Calculations on HfTi2Nb3C5N [Cm] with MACE-MPA-0 (machine-learned potential) (remark: doubtful: the cell and its end members may not have kept one structure) yield an energy of mixing from HfTi2Nb3N6 and HfTi2Nb3C6 in the C2/m structure of -21.16 meV/atom.